First-principles data

A (010) slab of Sc<sub>5</sub>GeSe<sub>5</sub> in C2/m, no. 12 was studied in the study of adsorption in BEEF-vdW (on RPBE's structures), where its BEEF-vdW ensemble uncertainty in the O adsorption energy equals 0.29 eV.
A (001) slab of ScMoB<sub>2</sub> in Amm2, no. 38 was studied in the study of adsorption in BEEF-vdW (on RPBE's structures), where its BEEF-vdW ensemble uncertainty in the O adsorption energy equals 0.31 eV.
Within the study of adsorption in BEEF-vdW (on RPBE's structures), the (11-21) surface of Ta2N in P-31m is found to have a BEEF-vdW ensemble uncertainty in the O adsorption energy of 0.29 eV.
A (100) slab of Mn<sub>6</sub>AlSi in P4/mmm, no. 123 was studied in the study of adsorption in BEEF-vdW (on RPBE's structures), where its BEEF-vdW ensemble uncertainty in the O adsorption energy equals 0.22 eV.